First-principles data

## gaseous SnF4(NHMe2), name: (dimethylamine)tetrafluorotin
ωB97M-V//ωB97X-D3(BJ) results
tin 5s content of the orbital containing the added electron in the relaxed negative ion: 36 %
fluorine 2p content of the orbital containing the added electron in the relaxed negative ion: 31 %
tin 5p content of the orbital containing the added electron in the relaxed negative ion: 27 %
proportion of the added electron's orbital lying outside the occupied shells of the free atoms at the optimized anion geometry: 4 %
root-mean-square radius of the excess electron's orbital at the optimized anion geometry: 1.8 Å

## clean Al(111), reaction RuCp2 → Ru(C5H5)* + C5H5* (dissociative adsorption), periodic surface cell, 1.10 nm²
r2SCAN+rVV10 results
remark: this method missed its lab check on barriers; a higher saddle may lie on the way
activation energy with respect to the adsorbed reactant: 1.23 eV
ΔETS with reactants at infinite separation as reference: 0.68 eV
reverse reaction barrier: 2.06 eV
overall activation energy, largest rise from any state to a later one: 1.23 eV

## gaseous RuH⁻, triplet, anion of: ruthenium monohydride
ωB97X-D3(BJ) results
zero-point vibrational energy: 0.105 eV
vibrational constant ωe: 1696 cm-1

## clean Mo(110), ordered monolayer of the carboxylic acid C3H6O2 (R-COOH → RCOO* + ½ H2, R = ethyl), coverage 4.77 molecules nm⁻², 1 per surface cell
optB88-vdW on rev-vdW-DF2 geometries results
remark: not checked against measurements; a carboxylate has bent over, and binds through its carbon too
per-molecule reaction energy ΔEr (from the uncoated surface and gaseous reactant, ΔEr < 0 favorable): -2.48 eV

## Sn–O bond cleavage in Sn(CH3)(OH)2-OSn(OH)2CH3 (tin-oxo photoresist cluster model) by HCl in aqueous solution, pathway with the new ligand coordinating to the metal first, 3 additional explicit waters, preformed etchant complex at 1 mol/L
PBE0-D3(BJ)/SMD//B3LYP-D4 results
remark: this method missed its lab check; the vibrations don't confirm a saddle; includes the metal's uptake of water; the metal may hold too few waters; forms with a further bridge, which can be much lower, were left out
ΔG(isolated reactants → transition state 2) for cleavage of the Sn–O bond at 25 °C: -39.3 kJ/mol

## α-cristobalite SiO2(101) with 4.9 F per nm², top Si atom (originally bonded to 3 O and 1 F) carrying 1 CH3 (the surface has 1 F fewer), 1.63 nm² cell
r2SCAN+rVV10 results
q_Bader(Si): 3.26 e
total ligand charge from Bader analysis: -0.69 e
displacement of the Si atom toward the vacuum: 0.07 Å
minimum Si-surface bond length: 1.63 Å
number of bonds still linking the Si atom to the surface: 3

## one Ga atom on free-standing monolayer 1H-MoS2 with a vacancy of one Mo and all its six S neighbours, where it lands, in a periodic sheet of 74 atoms
r2SCAN+rVV10 results
HOMO level, with the atom-side vacuum level as zero: -5.90 eV
LUMO level, with the atom-side vacuum level as zero: -5.50 eV

## the Σ25 (534)[11-2] symmetric tilt grain boundary in bcc W
r2SCAN results
remark: this method missed its lab check
GBE: 2.561 J/m^2
excess volume divided by interface area, δV: 0.26 Å

## zinc blende AlN with In on 8.33% of the cation sites, stress-free, one quasi-random Al44In4N48 cell
HSE06 on r2SCAN+rVV10 geometries results
remark: not checked against measurements
E − Ewz: 30.9 meV per formula unit

## a free-standing (100) film of 2 cation layers cut from monoclinic (P21/c) HfO2, bare
r2SCAN+rVV10 results
remark: not checked against measurements
average bond length in cation layer 1 from the surface (averaged over both surfaces): 2.064 Å

## gaseous CH4, name: methane
ωB97X-D3(BJ) results
zero-point vibrational energy: 1.223 eV
lowest harmonic wavenumber ν̃_min: 1344 cm-1
highest normal-mode frequency (harmonic): 3171 cm-1

## tetragonal pentamolybdenum trisilicide [I4/mcm], antisite Si on the Mo sublattice, site symmetry m.., multiplicity 16
PBEsol + dilute-defect thermodynamics with r2SCAN vibrations results
remark: not checked against measurements
log10 of the equilibrium defect concentration per lattice site at 400 °C in the stoichiometric crystal: -14.1
log10 of the equilibrium defect concentration per lattice site at 400 °C with 0.2 at.% excess Mo: -20.3
log10 of the equilibrium defect concentration per lattice site at 400 °C with 0.2 at.% excess Si: -7.7

## Si(110):H (1 H per top Si), etch step F2(g) → F (on a further H) + F (on the site's neighbour Si), with the surface's Si-H parted, which frees HF (the first reaction of F2 near the Si-Si chain bond of (*Si)(*SiH)2SiF), supercell cross-section 1.25 nm²
HSE06-D3(BJ)//r2SCAN+rVV10 results
remark: not checked against measurements
E(product) − E(separated reactants): -6.88 eV

## amorphous SiO2 on monolayer MoS2, O atom (bonded to 1 Si at 1.54 Å; 0.0 Å from the defect's centre; 0.7 Å into the amorphous SiO2 from the interface) at an O dangling bond (backed by one Si) (charge -1; 0.7 Å into the amorphous SiO2 from the interface) in a stack
HSE06 ΔSCF on HSE06+D3(BJ) geometries results
remark: atoms' shifts narrowly missed their lab check; one small model of the interface
XPS binding-energy shift of O 1s from the same atom's defect-free value: -4.83 eV

## Sr-substituted Pbca ZrO2 (antipolar orthorhombic), Sr/(all cations) = 3.12%, compensating O vacancy site fraction = 1.56%, epitaxially strained to the (111) plane of the polar phase at -2% biaxial strain, in its own lowest-energy orientation, single Zr31SrO63 SQS
r2SCAN+rVV10 results
remark: not checked against measurements
film energy relative to the polar orthorhombic phase (Pca2_1) film: -22.2 meV per formula unit

## the reaction SiI3OC(CH3)(CHC(CH3)(O))* → SiI2OC(CH3)(CHC(CH3)(O))* + I* on Ni/Si-terminated NiSi(111)
harmonic transition-state theory on rev-vdW-DF2 results
remark: this method missed its lab check on barriers; a lower, chelated state may have been missed; the barrier may be too low, as DFT didn't follow the whole path
lg(k_fwd/s⁻¹) at 200 °C: 12.0
lg(k_fwd/s⁻¹) at 300 °C: 12.1
lg(k_fwd/s⁻¹) at 400 °C: 12.1